formula  system  method  remark  result
reaction 12 TiAl(s) + AlH(CH3)2(g) → 13/2 TiAl2(s) + 7/2 TiH2(s) + 2 TiC(s)  -  r2SCAN+rVV10//rev-vdW-DF2  this method missed its lab check, putting depositions too far uphill  reaction energy without zero-point or thermal corrections -8.19 eV; reaction free energy at 200 °C with each gas at 1 bar -6.82 eV; reaction free energy at 300 °C with each gas at 1 bar -6.47 eV; reaction free energy at 400 °C with each gas at 1 bar -6.13 eV
gas-phase reaction BH2(NEt2) → BH2 + NEt2  -  a collision-limit estimate on CCSD(T)//PBE0-D3(BJ)  not checked against measurements  log10(k∞,max/s⁻¹) at 200 °C -41.2; log10(k∞,max/s⁻¹) at 300 °C -30.6; log10(k∞,max/s⁻¹) at 400 °C -23.2
W(CH3)Br4* → WBr4* + CH3* on W(110)  -  rev-vdW-DF2  the saddle has no imaginary mode on a rigid slab; a reactant or product has no intact minimum; further bonds break past the saddle  breaking W-C bond distance at the TS 2.49 Å; net Bader charge of the adsorbate at the transition state -1.47 e
TiN(100) (clean surface)  reaction [C4H10O3P]* + Ru(chd)(CO)3 → [C4H10O3P]Ru(chd)(CO)2* + CO (Ru(chd)(CO)3 = tricarbonyl(1,3-cyclohexadiene)ruthenium) at a full inhibitor layer of butylphosphonic acid (bound by BuPO3H2 → PC4H10O3* + ½ H2; 5.6 per nm²), less one molecule per cell,, surface cell area 1.78 nm², p = 10 Pa  transition-state theory on rev-vdW-DF2//r2SCAN+rVV10  not checked against measurements; from a constrained structure, not a true saddle; the final products' energy is unknown; with estimated vibrations  lg(r_net / s⁻¹) per site, competing pathways excluded, T = 150 °C -52.8; lg(r_net / s⁻¹) per site, competing pathways excluded, T = 250 °C -43.3; lg(r_net / s⁻¹) per site, competing pathways excluded, T = 350 °C -36.8